Simulation summary

Task: estimate the DFT-r2SCAN result for monoclinic Ta₁₂Na₅N₂₀ (C2/m, no. 12).
Answer: crystal density 9.58 g/cm^3, decomposition energy (negative if stable) 86 meV atom⁻¹, cohesive energy (E_coh) 6.43 eV atom⁻¹ and D(EF) 0.22 per eV per atom

Task: estimate the HSEsol result for monoclinic Al₇BeMgAg₇Te₁₆ (P2, no. 3).
Answer: crystal density 5.32 g/cm^3 and decomposition energy (negative if stable) 24 meV atom⁻¹

Q: What does DFT-r2SCAN give for monoclinic Au₃LuO₆ (C2/m, no. 12)?
A: The crystal density is 10.01 g/cm^3, the decomposition energy (negative if stable) is 69 meV atom⁻¹ and the cohesive energy (E_coh) is 4.21 eV atom⁻¹.

Task: estimate the DFT-PBEsol result for monoclinic Ba₄Ge₃O₁₀ (C2/c, no. 15).
Answer: crystal density 5.46 g/cm^3 and decomposition energy (negative if stable) 35 meV atom⁻¹